Computed values

At the PBE level, orthorhombic MnCu7As4 (space group Amm2, no. 38) shows a net moment of 0.27 μB per atom. At the PBEsol level, RhCo (space group R-3m) (+2% uniaxial strain along [1-100]) shows a net moment of 1.06 μB per atom.